Calculated properties

| Formula | Space group | System | Functional | Remark | Result | expt. |
|---|---|---|---|---|---|---|
| yttrium thallium zinc phosphide Y<sub>3</sub>TlZnP<sub>4</sub> | P-43m | - | HSEsol | - | calculated widest gap near the Fermi level 1.454 eV; calculated gap between filled and empty levels 1.454 eV | - |
| ordered K<sub>2</sub>Se<sub>0.5</sub>Te<sub>0.5</sub> | R-3m | - | PBE | - | mean electron mass 0.31 electron masses | - |
| monoclinic InGaO3 | C2/m | (100) surface, 19.1 Å film | PET-OMAD-S (machine-learned potential) | - | surface energy 0.48 J/m² | - |
| molybdenum nitride MoN | P6<sub>3</sub>/mmc | - | PBEsol | - | lattice constant a 2.833 Å; lattice constant c 11.31 Å; density 9.291 g/cm³; mean distance to the nearest neighbour 2.147 Å; shortest distance between two atoms 2.132 Å | MoN (phase not stated): density 9180 kg/m³, or 9.18 g/cm³ |
| Pd-Ni compound PdNi<sub>3</sub> | Pmmm | - | PBEsol | - | lattice constant a 2.574 Å; lattice constant b 3.490 Å; lattice constant c 5.139 Å; density 10.16 g/cm³; mean distance to the nearest neighbour 2.457 Å; shortest distance between two atoms 2.392 Å | - |
| ordered InP<sub>0.5</sub>Sb<sub>0.5</sub> | P3m1 | (11-20) face, 4.4 Å film | PET-OMAD-S (machine-learned potential) | - | surface energy 0.39 J/m² | - |
| InGaP2 | P3m1 | Cd substituting for In (site 1 of 2), 12.5% Cd | PBEsol | - | calculated widest gap near the Fermi level 0.676 eV; calculated gap between filled and empty levels 0.000 eV | undoped Ga0.5In0.5P (alloy, F-43m): band gap 1.9 eV (298 K, direct, random alloy (disordered Ga/In)) |
| ZnIn2Se4 | I-4 | Hg substituting for In (site 1 of 2), 1 in 10 | PBEsol | - | substitution energy 1.67 eV | - |
| indium gallium aluminum nitride InGa<sub>2</sub>Al<sub>2</sub>N<sub>5</sub> | Cm | neutral v<sub>Ga</sub> center (site 2 of 2), 30-atom cell | PBEsol | - | net spin moment of the cell 3 μB; largest spin moment on one atom 0.459 μB | - |
| KAlF4 | I-4m2 | Cs substituting for K, 1 in 8 | HSE06@PBE | - | calculated widest gap near the Fermi level 8.632 eV; calculated gap between filled and empty levels 8.632 eV | - |
| Sr-Al compound SrAl<sub>4</sub> | I4/mmm | Y<sub>Sr</sub> center, 1 in 5 | revPBE | doubtful: it includes the strain energy of another functional's geometry | substitution energy 0.31 eV | - |
| calcium phosphide Ca<sub>2</sub>P | R-3m | (11-20) face, 18.7 Å film | PBEsol | - | calculated band gap 0.00 eV | - |